First-principles data

At the r2SCAN level, As4 Ca1 Co3 Rh3 (P-6m2) shows a states at the Fermi level of 0.46 per eV per atom.

At the r²SCAN+U level, Sr3LaMn2W2O12 (P21) shows an energy above hull of 18 meV/atom and a density of 6.80 g/cm³.